## TiPd₂Cu(112) surface [I4/mmm, No. 139]
DFT (r2SCAN) results
workfunction: 4.63 eV

## CaRhBi(210) surface [Pnma, No. 62]
r2SCAN+rVV10 results
workfunction: 3.67 eV